GaN$_5$Sr$_6$ [P6$_3$/mcm], point defect V$_{Sr}^{0}$, supercell size: 24 atoms / DFT (PBEsol) (remark: doubtful) / net spin moment of the cell: 1.997 μB
Ag$_5$IO$_6$ [R-3c], point defect Cu$_{Ag}$ (9-fold site), substituted fraction x = 1/10 / DFT (PBEsol) (remark: doubtful) / net spin moment of the cell: 0.123 μB / largest spin moment on one atom: 0.076 μB
BGaP$_2$ [R3m], point defect V$_{Ga}^{0}$, supercell size: 28 atoms / DFT-LDA (remark: doubtful) / net spin moment of the cell: 0.000 μB / largest spin moment on one atom: 0.000 μB
MoSTe [P-3m1], point defect V$_{Mo}^{0}$ (next to 6 S), supercell size: 36 atoms / DFT-LDA (remark: doubtful) / net spin moment of the cell: 0.299 μB / largest spin moment on one atom: 0.040 μB
Hf2SnSiO8 [I-4m2], neutral Hf vacancy (4-fold site), 24-atom cell / DFT (PBEsol) / net spin moment of the cell: 4 μB / largest spin moment on one atom: 0.532 μB
GeHfO4 [F-43m], Ga substituting for Hf, 1 in 4 / r²SCAN+D3(BJ) / net spin moment of the cell: 1 μB / largest spin moment on one atom: 0.191 μB
Cu$_4$HN [P-42m], point defect V$_{H}^{0}$, 24-atom simulation cell, +1.2% equibiaxial strain parallel to (001) / HSEsol / net spin moment of the cell: 0.997 μB / largest spin moment on one atom: 0.103 μB
SSeSn [P3m1], point defect As$_{S}$ (site 2 of 2), substituted fraction x = 1/8 / PBEsol+D3(BJ) (remark: doubtful) / net spin moment of the cell: 0.064 μB / largest spin moment on one atom: 0.010 μB
IrLi$_2$O$_6$Re [R3], point defect Li$_{i}^{0}$, supercell size: 40 atoms / DFT (PBEsol) (remark: doubtful) / net spin moment of the cell: 0.342 μB / largest spin moment on one atom: 0.056 μB
rhombohedral Hf2CoAuSn2 [R3m], neutral Vac_Hf defect (4-fold site), supercell of 24 atoms / DFT (PBEsol) (remark: doubtful: the moment doesn't fit the electron count, so bands are partly filled on this k-mesh) / net spin moment of the cell: 0.670 μB / largest spin moment on one atom: 0.541 μB
CaCdSSe [Pmm2], point defect Ga$_{Cd}$, 25% Ga-doped / hybrid DFT (HSE06) (remark: doubtful) / net spin moment of the cell: 0.250 μB / largest spin moment on one atom: 0.068 μB
MgO$_2$Zn [R3m], point defect Cu$_{Zn}$ (site 2 of 2), substituted fraction x = 1/8 / DFT-LDA / net spin moment of the cell: 0.999 μB / largest spin moment on one atom: 0.546 μB
alpha-Ga2O3 [R-3c], As substituting for O, 8.33% As / DFT (r2SCAN) / net spin moment of the cell: 1 μB / largest spin moment on one atom: 0.365 μB
Cs3BrI2 [Cmmm], neutral Br vacancy, 24-atom cell / DFT (PBEsol) / net spin moment of the cell: 0.975 μB / largest spin moment on one atom: 0.005 μB
Co$_4$NbTa [F-43m], point defect Hf$_{Ta}$, substituted fraction x = 1/4 / DFT (PBEsol) (remark: doubtful) / net spin moment of the cell: 3.768 μB / largest spin moment on one atom: 0.254 μB
NbO$_4$Y [P2/c], point defect H$_{i}^{0}$, supercell size: 24 atoms / r²SCAN+D3(BJ) / net spin moment of the cell: 1 μB / largest spin moment on one atom: 0.299 μB